Calculated properties

formula & symmetry & method & C33 [GPa] & C44 [GPa] & Voigt-Reuss-Hill Poisson ratio ν$_{VRH}$ & polycrystalline longitudinal sound velocity [km s⁻¹] & polycrystalline transverse sound velocity [km s⁻¹] & Debye temperature derived from elastic moduli [K] \\
\hline
Hf3TaSn2 & P-3m1 & r²SCAN & 250.3 & 35.86 & 0.349 & 3.911 & 1.883 & 230.0 \\